r2SCAN run on Ga5Ti2Zr in I4/mmm, tetragonal finished: bulk modulus = 117 GPa
r2SCAN run on V2ScO4 in I41/amd, tetragonal finished: bulk modulus = 189 GPa